monoclinic BeSiAsP (#9), single Be ↔ Si site swap, charge: 0 | r2SCAN | energy to exchange two nearby atoms 1.03 eV
infinite-layer CaCuO2, single Ca ↔ Cu site swap, charge: 0 | r2SCAN | energy to exchange two nearby atoms 2.97 eV